DFT results

Crystal  Space group  Method  Remark  Atomic volume [Å³/atom]
rhombohedral CrRh  R-3m  vdW-DF3-opt2  not the ground state; doubtful  13